Within DFT-PBEsol, LaTaN<sub>2</sub>O (Pbcm, orthorhombic) is found to have a K<sub>0</sub> of 217 GPa.

ordered ZnS<sub>0.25</sub>Te<sub>0.75</sub> (I-42m, tetragonal) was studied in Stillinger-Weber (force field), where its K<sub>0</sub> equals 77 GPa.

trigonal Br6 Li2 Th1 (P-31m) was studied in rVV10, where its K<sub>0</sub> equals 17 GPa.

Within MACE-MPA-0 (machine-learned potential), BaAg2Al (R-3m) is found to have a K<sub>0</sub> of 36 GPa.

Within MACE-MPA-0+D3(BJ) (machine-learned potential), indium selenide (InSe<sub>2</sub>) (C2/m, monoclinic) is found to have a K<sub>0</sub> of 32 GPa.

the Sr-Pb compound SrPb<sub>3</sub> (Pm-3m, cubic) was studied in DFT-r2SCAN, where its K<sub>0</sub> equals 40 GPa.

Within MACE-MPA-0 (machine-learned potential), Fe6Pd3PtNi4 (P1) is found to have a K<sub>0</sub> of 171 GPa.

cadmium mercury zinc sulfide (CdHg<sub>2</sub>ZnS<sub>4</sub>) (I-42m, tetragonal) was studied in SevenNet-0 (machine-learned potential), where its K<sub>0</sub> equals 53 GPa.

the Sc-Pd-Ag compound ScPd<sub>5</sub>Ag<sub>2</sub> (I4/mmm, tetragonal) was studied in MACE-MPA-0 (machine-learned potential), where its K<sub>0</sub> equals 117 GPa.

Within MACE-MPA-0 (machine-learned potential), gold tin antimonide (AuSn<sub>2</sub>Sb) (R3m, rhombohedral) is found to have a K<sub>0</sub> of 50 GPa.

Within PET-OMat-S (machine-learned potential), the In-Au-Sn compound InAu<sub>3</sub>Sn (Pmmn, orthorhombic) is found to have a K<sub>0</sub> of 69 GPa.

palladium thallium chloride (PdTl<sub>2</sub>Cl<sub>6</sub>) (Fm-3m, cubic) was studied in DFT-PBEsol, where its K<sub>0</sub> equals 21 GPa.

Within DFT-PBEsol, the Sr-Pd-Ag compound SrPd<sub>4</sub>Ag (F-43m, cubic) is found to have a K<sub>0</sub> of 120 GPa.

CdZn<sub>4</sub>Se<sub>4</sub>Te (R3m, rhombohedral) was studied in Stillinger-Weber (force field), where its K<sub>0</sub> equals 68 GPa.

Within DFT-PBEsol, the Au-Ag compound AuAg<sub>4</sub> (I4/mmm, tetragonal) is found to have a K<sub>0</sub> of 130 GPa.

Within PET-OMAD-S (machine-learned potential), ordered Hf<sub>0.125</sub>Ti<sub>0.875</sub>S (P-6m2, hexagonal) is found to have a K<sub>0</sub> of 142 GPa.

Au<sub>3</sub>InSbBi (P2<sub>1</sub>/m, monoclinic) was studied in DFT-PBEsol, where its K<sub>0</sub> equals 79 GPa.

YAsS (Pnma, orthorhombic) was studied in DFT-PBEsol, where its K<sub>0</sub> equals 91 GPa.

vanadium gold carbide (V<sub>4</sub>AuC<sub>3</sub>) (P6<sub>3</sub>/mmc, hexagonal) was studied in PET-OMat-S (machine-learned potential), where its K<sub>0</sub> equals 214 GPa.

Within EAM (force field), TiNi5Cu2 (I4/mmm) is found to have a K<sub>0</sub> of 147 GPa.

Within DFT-PBEsol, Mg2TeO5 (C2/c) is found to have a K<sub>0</sub> of 131 GPa.

CaZr4Zn5 (P4/mmm) was studied in PET-OMAD-S (machine-learned potential), where its K<sub>0</sub> equals 88 GPa.

Within DFT-PBEsol, ordered Sr<sub>0.375</sub>Ca<sub>0.625</sub> (Cmmm, orthorhombic) is found to have a K<sub>0</sub> of 15 GPa.

TaNb2Mo2Si10 (Fmmm) was studied in MACE-MPA-0 (machine-learned potential), where its K<sub>0</sub> equals 221 GPa.